First-principles data

transition-state theory on rev-vdW-DF2//r²SCAN+rVV10 predicts that the reaction Ta(NMe2)5 → Ta(NMe2)4* + NMe2* (with further changes of bonds; Ta(NMe2)5 = pentakis(dimethylamido)tantalum) on Cu2O(100) with bridging OH at an areal density of 5.6/nm², standing in for copper's native oxide (1.43 nm² supercell, gas pressure 10 Pa) (remark: this method missed its lab check on sticking probabilities; the saddle may be that of another motion; with estimated vibrations) has a common logarithm of the forward reaction rate coefficient (per second, from the adsorbed state) at 250 °C of 5.4.

one-shot HSE06 on r²SCAN+rVV10 orbitals and geometries predicts that a free-standing (001) slab of tetragonal (P42/nmc) HfO2 with 6 cation layers (clean (2×1) slab, indexed to a 3.6 Å × 3.6 Å × 5.2 Å cell) (remark: not checked against measurements) has a bulk energy difference ΔE, parent phase minus monoclinic (P21/c) phase of 155.5 meV per cation.

r²SCAN+rVV10 gives Sb_6 cluster supported on a MoS2 monolayer (lowest-energy geometry found, no chemical reaction with the support) (remark: this method missed its lab check) a binding energy per atom relative to isolated adatoms (positive = bound) of 2.09 eV, an E_(N−1) + E1 − EN (adsorbed clusters and isolated adatom) of 2.58 eV, an Eb = (E_slab + n E_atom − E_cluster/slab)/n of 2.36 eV, a binding energy relative to separate adsorbed clusters of 4 and 2 atoms (positive if bound) of 1.35 eV and a binding energy relative to separate adsorbed clusters of 3 and 3 atoms (positive if bound) of 2.52 eV.

RPBE at r²SCAN's lattice predicts that C on Al's site next to C on O's site in alpha-Al2O3 (R-3c) (charge -1, C1 symmetry) has a C–C bond length at the defect of 1.325 Å.

ωB97X-D3(BJ) predicts that the insertion SiF4(g) + SiCl2(g) → SiCl2FSiF3(g) has a Si–F interatomic distance for the bond that reacts in the first reactant of 1.57 Å, a Mayer's bond order for the reacting silicon-fluorine bond in the first-listed reactant of 1.20 and a q(Si) (Hirshfeld, reactant 1) of 0.69 e.

r²SCAN+rVV10 gives the reaction LaCp3 → C15H14La* + H* (by C-H scission; LaCp3 = tris(cyclopentadienyl)lanthanum) on clean W(110) (in-plane cell area 1.13 nm²) (remark: this method missed its lab check on barriers; crowded by its periodic images; the adsorbed molecule has a nearly broken bond) an activation barrier relative to the adsorbed state of 0.17 eV.

HSE06+rVV10 on r²SCAN+rVV10 geometries predicts that one Zn atom on free-standing pristine hexagonal bilayer SiO2 (remark: not checked against measurements) has a barrier to cross the sheet from its landing position of 1.09 eV.

binary-encounter-Bethe (BEB) theory on Hartree-Fock orbitals with an ωB97M-V threshold predicts that gaseous HfFCl (name: chlorofluorohafnium) (remark: not checked against measurements; Hartree-Fock's electronic state may differ from DFT's) has a peak value of the total electron ionisation cross-section Q_ion of 8.50 Å² and an electron energy at the ionization cross section maximum of 71 eV.

HSE06 predicts that W in an interstitial position in Si (silicon) (ground-state configuration along the migration path) (remark: the same calculation in r2SCAN missed its lab check) has a lowest eigenvalue of the elastic dipole tensor in charge state +1, with the Fermi level at the VBM (positive for lattice expansion) of 2.7 eV, a P2 (principal elastic dipole components ordered P1 ≤ P2 ≤ P3, positive = expansive), q = +1, EF = E_VBM of 2.7 eV and a P1 in the +1 charge state for EF = Ev (elastic dipole principal values ordered P1 ≥ P2 ≥ P3, positive for dilatation of the crystal) of 3.3 eV.

r²SCAN ΔSCF on r²SCAN+rVV10 geometries gives a C atom (in a molecule with no bond to the surface; bonded to 3 H and C) of intact adsorbed EtI on amorphous SiO2 with 4.1 OH per nm² (coverage 0.69 per nm²) (remark: its lab check passed, but had no case like this; one small patch, and a learned potential made the glass; the surface is metastable, as it has a lower form) a C 1s BE (vs. E_vac of the adsorbate-free surface, one-point calibration to experiment) of 290.23 eV.

r2SCAN predicts that amorphous indium gallium oxide (In:Ga = 3:1 in atomic ratio) with interstitial oxygen (site forming a peroxide in charge state 0, one O bonded to Ga (1.90 Å) and two In (2.24 and 2.45 Å), the other to two In (2.18 and 2.28 Å)) (remark: a learned potential made the glass; not checked against measurements, and a related check on crystals missed; a single hole may be bound too weakly; one site in one model) has a correlation energy U of -0.72 eV.

transition-state theory on rev-vdW-DF2//r²SCAN+rVV10 gives the reaction MoOCl4 → MoOCl3* + Cl* at a full inhibitor layer of ethanol (bound by EtOH → C2H5O* + ½ H2; 5.9 per nm²) on clean Mo(110) (1.54 nm² supercell, gas pressure 10 Pa) (remark: not checked against measurements; a product has no bond to the surface, and might desorb; an upper limit; the adsorbed precursor is ionized, so this holds only at about one per cell; the inhibitors move aside, over an unknown barrier; with estimated vibrations) a log10 of the site-normalised net rate (s⁻¹) at 250 °C, parallel reactions not considered of 4.2, a log10 of the site-normalised net rate (s⁻¹) at 400 °C, parallel reactions not considered of 4.1 and a log10 of the site-normalised net rate (s⁻¹) at 550 °C, parallel reactions not considered of 2.3.

binary-encounter-Bethe (BEB) theory on Hartree-Fock orbitals with an ωB97M-V threshold gives gaseous GaMe2(NEt2) (name: (diethylamido)dimethylgallium) (remark: not checked against measurements) a peak value of the total electron ionisation cross-section Q_ion of 22.0 Å² and an electron energy at the ionization cross section maximum of 75 eV.

r²SCAN+rVV10 gives the reaction O-H* + Hf(OiPr)4 → O-Hf(OiPr)3* + iPrOH (Hf(OiPr)4 = tetraisopropoxohafnium) on native oxide of Co metal (wurtzite CoO(0001) model, 5.7 bridging OH groups per nm²) (in-plane cell area 1.40 nm²) a length of the new Hf-O bond in the product of 1.95 Å.

HSE06 on r²SCAN geometries predicts that O_N at the (0001) I2 stacking fault in GaN (gallium(III) nitride) (P63mc) (charge state +1) (remark: not checked against measurements) has a dopant segregation energy at the site closest to the fault plane, taken from the side of the polar fault with the lower dopant energy, negative values meaning segregation is favored of 0.079 eV and a dopant segregation energy at the most favorable site near the fault, taken from the side of the polar fault with the lower dopant energy, negative values meaning segregation is favored of -0.004 eV.

PBEsol ΔSCF on r²SCAN+rVV10 geometries gives a C atom (in C2H5O; bonded to 3 H and C) of reacted Si(OEt)4 (split into C6H15O3Si (on O and Zn) and C2H5O (on Zn)) on InGaZnO4 (amorphous, bare surface) (adsorbed at an areal density of 0.86/nm²) (remark: not checked against measurements; one small patch, and a learned potential made the glass; other products may be lower) a core-level C 1s binding-energy shift (relative to C bonded to 3 H and C in gaseous Si(OEt)4) of -0.34 eV.

r2SCAN gives Ge (Fd-3m) (in tension along [100], other stresses relaxed) a lateral strain ε_lat parallel to [010] at 15% axial extension of -2.5 %, a lateral strain ε_lat parallel to [010] at 17.5% axial extension of -2.8 %, a lateral strain ε_lat parallel to [010] at 20% axial extension of -3.2 %, a lateral strain ε_lat parallel to [010] at 22.5% axial extension of -3.5 %, a lateral strain ε_lat parallel to [010] at 25% axial extension of -3.9 % and a lateral strain ε_lat parallel to [010] at 27.5% axial extension of -4.4 %.

RPBE//rev-vdW-DF2 predicts that OSiO(ads) → SiO(ads) + O(ads) on CoAl(110) with mixed Al/Co termination (remark: not checked against measurements) has a reaction energy relative to isolated adsorbed species, without coadsorbate interactions of 0.45 eV.

transition-state theory with Eckart tunneling on ωB97M-V//ωB97X-D3(BJ) predicts that the gas-phase oxidative addition Co(CO)2(NO) + CH3OH → CoH(CH3O)(CO)2(NO) (remark: this method missed its lab check on rates; spin-contaminated; may be far slower at low pressure) has a log₁₀ of the second-order rate constant (cm³ molecule⁻¹ s⁻¹) in the infinite-pressure limit at 100 °C of -33.7, a log₁₀ of the second-order rate constant (cm³ molecule⁻¹ s⁻¹) in the infinite-pressure limit at 200 °C of -29.7, a log₁₀ of the second-order rate constant (cm³ molecule⁻¹ s⁻¹) in the infinite-pressure limit at 300 °C of -27.0 and a log₁₀ of the second-order rate constant (cm³ molecule⁻¹ s⁻¹) in the infinite-pressure limit at 400 °C of -25.1.

HSE06-D3(BJ)//r²SCAN+rVV10 predicts that the reaction H(g) + H* → H2(g) (abstraction by a radical) at a surface C atom on H-covered 4H-SiC(000-1) (in-plane supercell area 0.98 nm²) (remark: r2SCAN+rVV10 missed its lab check on barriers) has an Ea from the adsorbed state of 0.13 eV, a transition-state energy relative to the separated reactants of 0.15 eV, a ΔE‡_rev (adsorbed products) of 0.31 eV and an overall reaction barrier, maximum energy rise from any state to a subsequent state, including product desorption of 0.15 eV.

optB88-vdW//rev-vdW-DF2 gives the elementary step CHOH* → CH* + OH* on θ-CuAl2(001) with Al termination (remark: the same calculation in rev-vdW-DF2 missed its lab check) an energy barrier for the surface reaction from the adsorbed initial state of 0.27 eV.

ωB97M-V//ωB97X-D3(BJ) gives the process RuOBr(g) + e⁻ → RuBr(g) + O⁺(g) + 2e⁻ (remark: not checked against measurements; a ground state's spin is unsure) a thermochemical onset at 0 K of 18.10 eV.

ωB97M-V/SMD//B3LYP-D4 with no outer waters predicts that the aqueous conversion of [YCl2(H2O)6]⁺ (dodecahedral, singlet) to [YCl2(H2O)5]⁺ (capped trigonal prismatic, singlet) (any H2O consumed or released counted as liquid water) (remark: not checked against measurements) has a Gibbs energy change under standard-state conditions at 25 °C of 7.1 kJ mol⁻¹.

r²SCAN+rVV10//rev-vdW-DF2 gives CH3NCH_ads on nickel (111) (remark: the same calculation in rev-vdW-DF2 missed its lab check) a formation energy referenced to gas-phase CH4, NH3 and H2 of 2.12 eV.